DFT results

formula; symmetry; case; method; remark; result
gas-phase dissociative ionization e⁻ + Sb(iPr)Cl2 → Sb(iPr)Cl + Cl⁺ + 2 e⁻; -; -; CCSD(T)//ωB97X-D3(BJ); not checked against measurements; 0 K thermochemical threshold energy 16.36 eV
dissociation of SiHBr2 into SiHBr and Br in the gas phase; -; -; ωB97M-V//ωB97X-D3(BJ); not checked against measurements; BDE at 0 K 2.47 eV
diamond-cubic Ge; Fd-3m; vacancy of Ge, at the measured lattice, charge -1, spin 1/2, about Cs symmetry, nucleus: Ge with 4 Ge at 2.45 to 2.49 Å, 2.49 Å from the atom with the most spin, mean of 2 alike; DFT-HSE06; "probably depends on the cell's size; sensitive to the k-mesh; rough, as it's sensitive to the k-mesh; the isotropic part lacks core polarization"; "principal HFCC A(⁷³Ge), smallest in magnitude -2.87 MHz; principal HFCC A(⁷³Ge), intermediate in magnitude -3.66 MHz; ⁷³Ge principal hyperfine coupling constant (largest in magnitude) -10.1 MHz"
low-density non-crystalline InGaZnO4 (mass density 5.53 g/cm³); -; "O atom (bonded to 2 In and 2 Zn; 3.35 Å from the defect) at an O vacancy holding one H (charge +1; as H on metal; the missing O was bonded to 3 In and 1 Ga; nearest metals Ga at 1.9 Å, In at 2.2 Å, In at 2.4 Å, In at 2.6 Å and Zn at 3.3 Å)"; HSE06 on r²SCAN geometries; "such values missed their lab check; a learned potential made the glass; includes a lasting rearrangement of the glass"; ¹⁷O QCC (C_Q) -2.90 MHz